Simulation summary

Formula & Space group & Case & Functional & Remark & Result \\
\hline
rutile TiO$_2$(110) slab chlorinated to 2.6 terminal Cl and 2.6 bridging Cl per square nanometer & - & etch step *TiCl2 + *O + HF(g) + H2O(g) → *TiCl2-F + *O-H + H2O(g), where F is shared with Ti (HF splitting its H-F bond over TiCl2 and O, with H2O as the proton's relay), initial-state bond distances from one Ti at the site: 1.83, 1.84, 1.96 and 2.01 Å to O, 2.47 and 2.50 Å to Cl, surface cell of 1.15 nm² & RPBE//r2SCAN+rVV10 & not checked against measurements; includes the strain of a crowded layer; sensitive to the slab's thickness & total adsorption energy of both molecules before reaction, negative if bound -0.65 eV \\
Si(111)–SiO$_2$ interface & - & Si atom (bonded to 4 Si at 2.31 to 2.35 Å; 4.0 Å from the defect's centre; 4.2 Å into the Si from the interface) at a Si vacancy (charge -1; spin moment 1 μB; 0.9 Å into the Si from the interface) in a stack & HSE06 ΔSCF & atoms' shifts narrowly missed their lab check; one small model of the interface; the mean of any spin-split line; the carrier is trapped on other atoms nearby; the frozen core made Si's shifts 12% too large in test molecules; not converged with the cell's size & Si 2p XPS chemical shift from the mean binding energy inside the defect-free silicon -0.57 eV \\
alpha-quartz GeO2 & P3121 & Si on Ge's site next to Si on Ge's site, charge 0, C1 symmetry, local vibrational mode: the 9th highest of 16, in a phonon gap & r²SCAN & - & fractional contribution to the mode's kinetic energy from the defect's other silicon atom 0.29; KE(O)/KE(mode) for O at 1.63 Å from defect Si (maximum over 3 such atoms) 0.21; mode kinetic energy fraction on O at 1.63 Å from the defect Si atom (2nd highest value among 3 such neighbors) 0.09; mode kinetic energy fraction on the larger contributor of 2 nearby Ge atoms 0.07; mode kinetic energy fraction on one of the two defect Si atoms 0.07; fractional contribution of a nearby germanium atom to the kinetic energy of the mode (lesser of 2 such contributions) 0.05 \\
S on O's site near the interface of amorphous HfO2 on monolayer MoS2 & - & 1.4 Å into the amorphous HfO2 from interface 2, at a site bonded to 3 Hf & HSE06+D3(BJ) & one site in one model; one charge is only metastable; the glass itself may hold the carrier; includes a wider rearrangement of the stack; not converged with the cell's size; an unsure charge correction; its depth differs with its charge; this method missed its lab check & ε(+5/+4) − E$_{VBM}$ (monolayer MoS$_2$) -0.10 eV; (+5/+4) transition level below the conduction band minimum of monolayer MoS$_2$ 2.22 eV; thermodynamic charge-state transition energy (+5/+4) measured from the valence band top of amorphous HfO$_2$ 0.80 eV; E$_C$ − E$_t$ (+5/+4, a-HfO$_2$) 4.75 eV \\
h-boron nitride & - & C-H pair ($\mathrm{C_{N}}$–$\mathrm{H_{i}}$), at the measured lattice, charge -1, spin 1/2, about C3v symmetry, nucleus: N with 3 B at 1.43 to 1.45 Å, 3.02 Å from the atom with the most spin, mean of 6 alike & HSE06 & this charge is never the stable one & a$_{iso}$(¹⁴N) -1.15 MHz; axial part b of the ¹⁴N hyperfine interaction (A∥ = a$_{iso}$ + 2b) 0.10 MHz; ¹⁴N quadrupole coupling constant e²qQ/h -0.31 MHz; EFG asymmetry parameter η 0.44; spin density integrated over the atom's Voronoi cell 0.000 electrons; atomic p spin population ρ$_p$ (PAW sphere) -0.003 electrons \\
Sr- and Nb-codoped o-ZrO$_2$ (Pca2₁), Sr at 6.25% and Nb at 12.5% of the cation sublattice & - & fully relaxed, one Zr$_{26}$Nb$_4$Sr$_2$O$_{64}$ special quasirandom structure (SQS), single-domain, x_1 along the long axis and x_3 along P, with P referenced to fluorite & r2SCAN+rVV10 & not checked against measurements & d33 piezoelectric coefficient -0.9 pm/V; d31 piezoelectric coefficient -5.5 pm/V; d32 piezoelectric coefficient -4.8 pm/V; d15 piezoelectric coefficient -2.4 pm/V; d24 piezoelectric coefficient 14.0 pm/V; thin-film piezoelectric coefficient d33,f along c, substrate-clamped -3.94 pm/V \\
amorphous WO3 & - & one N2 molecule & PBE0-D3(BJ) on r2SCAN+rVV10 geometries & not checked against measurements; a learned potential made the glass; its cells are open ones, with large voids; in some cells the gas only turns or shifts at the saddle, or a lower path may be missing, or the top is approximate, as no saddle converged, or what the saddle joins is unconfirmed, or counted from a lower form of the glass, or the barrier is only a lower bound for its path & median diffusion barrier over 3 cells (highest point on the lowest-barrier path through the glass, relative to the lowest-energy site) 0.12 eV \\
defect complex V_Al + 2 H near the heterointerface of an amorphous Al$_2$O$_3$ film on amorphous InGaZnO$_4$ & - & 1.8 Å deep in a-Al$_2$O$_3$, measured from interface 1 & HSE06 & one site in one model; not checked against measurements & E$_{bind}$ (>0 if bound) with respect to 2 separate H_i at 5.2 Å inside a-Al$_2$O$_3$, E$_F$ at the a-InGaZnO$_4$ valence-band maximum 0.72 eV \\